{"formula": "As2 Pd2 Sr1 (100)", "sg": "P4/nmm", "case": "8.8 Å thin film", "xc": "PET-OMAD-S (machine-learned potential)", "surface energy σ [J/m²]": 0.75}
{"formula": "Al1 As1 Ga2 Sb2 (100)", "sg": "Imm2", "case": "6.4 Å thin film", "xc": "GGA-PBE", "surface energy σ [J/m²]": 0.54}
{"formula": "rock salt PbSe (001)", "case": "6.1 Å thin film", "xc": "GGA-PBEsol", "surface energy σ [J/m²]": 0.20}
{"formula": "Ta3Nb", "sg": "Cmmm", "case": "(010) surface, 4.7 Å film", "xc": "GGA-PBE", "surface energy σ [J/m²]": 2.30}
{"formula": "Cl1 Cs1 I1 Rb1 (11-20)", "sg": "R3m", "case": "10.2 Å thin film", "xc": "GGA-PBE", "surface energy σ [J/m²]": 0.15}
{"formula": "CdZnO2", "sg": "R3m", "case": "(11-20) surface, 5.1 Å film", "xc": "GGA-PBE", "surface energy σ [J/m²]": 0.68}
{"formula": "Ti4C3N", "sg": "R-3m", "case": "(11-20) surface, 7.6 Å film", "xc": "GGA-PBE", "surface energy σ [J/m²]": 3.38}
{"formula": "rhombohedral BiAlO3 (11-20)", "sg": "R3c", "case": "10.7 Å thin film", "xc": "GGA-PBEsol", "surface energy σ [J/m²]": 1.34}
{"formula": "Bi1 Na1 Te2 (11-20)", "sg": "R3m", "case": "7.9 Å thin film", "xc": "LDA", "remark": "doubtful: it includes the strain energy of another functional's geometry", "surface energy σ [J/m²]": 0.22}
{"formula": "Mo1 W4 (100)", "sg": "C2/m", "case": "19.3 Å thin film", "xc": "r²SCAN+rVV10", "remark": "doubtful: it includes the strain energy of another functional's geometry", "surface energy σ [J/m²]": 4.08}
{"formula": "α-Mg (0001)", "case": "5.2 Å thin film", "experiment": "Mg (P63/mmc): mean surface energy 0.79 J/m²", "xc": "EAM (force field)", "surface energy σ [J/m²]": 0.36}
{"formula": "SnGeO4", "sg": "Cmmm", "case": "(100) surface, 6.5 Å film", "xc": "PBE+D3(BJ)", "remark": "doubtful: it includes the strain energy of another functional's geometry", "surface energy σ [J/m²]": 1.11}
{"formula": "Al6 In1 (100)", "sg": "C2/m", "case": "9.4 Å thin film", "xc": "PET-OMAD-S (machine-learned potential)", "surface energy σ [J/m²]": 0.86}
{"formula": "cotunnite-type BaH2 (100)", "case": "6.6 Å thin film", "xc": "WC", "remark": "doubtful: it includes the strain energy of another functional's geometry", "surface energy σ [J/m²]": 0.43}
{"formula": "O2 Zr1 (100)", "sg": "P42/nmc", "case": "10.8 Å thin film", "experiment": "O2 Zr1 (tetragonal, P42/nmc): mean surface energy 0.9 J/m² (nanostructure, surface enthalpy, nanocrystalline samples, area from XRD crystallite size, oxide melt solution calorimetry)", "xc": "LDA", "remark": "doubtful: it includes the strain energy of another functional's geometry", "surface energy σ [J/m²]": 1.77}
{"formula": "TaC", "sg": "F-43m", "case": "(110) surface, 6.7 Å film", "experiment": "TaC (phase not stated): mean surface energy 1.29 J/m² (1373 K)", "xc": "LDA", "surface energy σ [J/m²]": 2.54}
{"formula": "Ba2 N1 (11-20)", "sg": "R-3m", "case": "7.9 Å thin film", "xc": "r²SCAN", "surface energy σ [J/m²]": 0.24}
{"formula": "Nb1 Si4 W1 (100)", "sg": "C2/m", "case": "16.1 Å thin film", "xc": "PET-MAD-S 1.6 (machine-learned potential)", "surface energy σ [J/m²]": 2.04}
{"formula": "Mo1 N1 (11-20)", "sg": "P63/mmc", "case": "4.3 Å thin film", "xc": "vdW-DF-cx", "remark": "doubtful: it includes the strain energy of another functional's geometry", "surface energy σ [J/m²]": 3.00}
{"formula": "HfGa2", "sg": "I41/amd", "case": "(001) surface, 18.9 Å film", "xc": "vdW-DF-C09", "remark": "doubtful: it includes the strain energy of another functional's geometry", "surface energy σ [J/m²]": 1.65}
{"formula": "CrVO4-III (110)", "case": "4.6 Å thin film", "xc": "GGA-PBEsol", "surface energy σ [J/m²]": 0.41}
{"formula": "Ga1 In1 Sb2 (100)", "sg": "Pmn21", "case": "8.9 Å thin film", "xc": "PET-OMat-S (machine-learned potential)", "surface energy σ [J/m²]": 0.33}
{"formula": "rutile VO2 (100)", "case": "6.9 Å thin film", "xc": "GGA-PBE", "surface energy σ [J/m²]": 0.55}
{"formula": "Li1 Mg1 Sn1 (110)", "sg": "F-43m", "case": "9.0 Å thin film", "xc": "LDA", "remark": "doubtful: it includes the strain energy of another functional's geometry", "surface energy σ [J/m²]": 0.55}
{"formula": "delta-WN (11-20)", "sg": "P-6m2", "case": "7.1 Å thin film", "xc": "PET-OMat-S (machine-learned potential)", "surface energy σ [J/m²]": 1.80}
{"formula": "MgO", "sg": "Fm-3m", "case": "(110) surface, 4.5 Å film", "experiment": "MgO (Fm-3m): surface energy 1.2 J/m² (single crystal, solid-vapour)", "xc": "rigid-ion Morse (force field)", "surface energy σ [J/m²]": 2.06}
{"formula": "Al1 As2 Ga2 Sb1 (100)", "sg": "I-4m2", "case": "8.2 Å thin film", "xc": "GGA-PBEsol", "surface energy σ [J/m²]": 0.65}
{"formula": "β-Cu2P2O7", "sg": "C2/m", "case": "(110) surface, 5.2 Å film", "xc": "r²SCAN", "remark": "doubtful: it includes the strain energy of another functional's geometry", "surface energy σ [J/m²]": 0.58}
{"formula": "Ge2 Si2 Ta1 Ti1 (110)", "sg": "F222", "case": "8.4 Å thin film", "xc": "GGA-PBEsol", "surface energy σ [J/m²]": 2.34}
{"formula": "As1 Cd2 Cl1 (11-20)", "sg": "P3m1", "case": "4.4 Å thin film", "xc": "r²SCAN", "remark": "doubtful: it includes the strain energy of another functional's geometry", "surface energy σ [J/m²]": 0.17}
{"formula": "Ni1 Si3 Ti1 Zr1 (010)", "sg": "Amm2", "case": "3.7 Å thin film", "xc": "GGA-PBEsol", "surface energy σ [J/m²]": 1.79}
{"formula": "α-MgH2 (001)", "sg": "P42/mnm", "case": "9.0 Å thin film", "xc": "r²SCAN", "remark": "doubtful: it includes the strain energy of another functional's geometry", "surface energy σ [J/m²]": 0.80}